Simulation summary

At the HISS level, O vacancy with added N near the amorphous Al₂O₃/amorphous InGaZn₄O₇ interface (1.0 Å into the amorphous InGaZn4O7 from interface 1) (remark: one site in one model; a metastable level in HSE06; a nearby site is lower; a lower state of another sort isn't counted; includes a wider rearrangement of the stack; an unsure charge correction; the same calculation in HSE06 missed its lab check) shows a (+5/+4) charge transition level above the VBM of amorphous InGaZn₄O₇ of 1.45 eV.